{"compound": "cubic lutetium dihydride", "experiment": "formation enthalpy = -208 kJ/mol", "method": "HSE06 hybrid DFT", "remark": "doubtful: it includes the strain energy of another functional's geometry", "formation energy per atom [eV per atom]": -0.74}
{"compound": "tetragonal SrMgPdGe₂", "space_group": "I4̄m2", "method": "SCAN", "remark": "doubtful: it includes the strain energy of another functional's geometry", "formation energy per atom [eV per atom]": -0.67}
{"compound": "tetragonal TiAlCu₂", "space_group": "P4/nmm", "method": "HSE06 hybrid DFT", "formation energy per atom [eV per atom]": -0.19}
{"compound": "monoclinic TiTa₂NbC₂", "space_group": "Pm", "method": "TM", "remark": "doubtful: it includes the strain energy of another functional's geometry", "formation energy per atom [eV per atom]": -0.67}
{"compound": "monoclinic HfH₂SeS", "space_group": "C2/m", "method": "HSE06+D3(BJ)", "formation energy per atom [eV per atom]": -0.98}
{"compound": "SrHfCoAs2", "space_group": "I-4m2", "method": "PET-OMat-S (machine-learned potential)", "formation energy per atom [eV per atom]": -0.76}
{"compound": "OsSi4Sb4", "space_group": "P1", "method": "vdW-DF2", "formation energy per atom [eV per atom]": 0.17}
{"compound": "InScN2", "space_group": "I-42d", "method": "PET-MAD-S 1.6+D3(BJ) (machine-learned potential)", "formation energy per atom [eV per atom]": -1.03}
{"compound": "BaSiSe3", "space_group": "C2/m", "method": "DFT-LDA", "formation energy per atom [eV per atom]": -1.12}
{"compound": "CaMg2Ag2", "space_group": "I4/mmm", "method": "HSE06 hybrid DFT", "formation energy per atom [eV per atom]": -0.19}
{"compound": "monoclinic In₃GaPSb₃", "space_group": "Pm", "method": "r2SCAN+D4", "remark": "doubtful: it includes the strain energy of another functional's geometry", "formation energy per atom [eV per atom]": -0.20}
{"compound": "Hf3AgAu2Zn6", "space_group": "Immm", "method": "PET-OMat-S (machine-learned potential)", "formation energy per atom [eV per atom]": -0.17}